Computed values

[PBEsol+DMFT at 600 K with no U on the anions] KFeO3 (Fd-3m), double counting: following, kelvin: 600: magnetic-ion character at the poorer band edge in DMFT, set to 0 if gapless or if a wide band determines the gap = 25 %
[DFT-r2SCAN] rhombohedral Sc₃O₃(AsO₄) (R3m): K0 = 114 GPa
[DFT-HSE06] FeS (P4/nmm): formation enthalpy = -0.67 eV atom⁻¹ [measured: FeS (phase not stated): formation enthalpy = -101.7 kJ/mol (298 K)]
[DFT-HSE06] hexagonal CsZnP (P6₃/mmc): calculated minimum vertical gap between the valence and conduction bands = 1.48 eV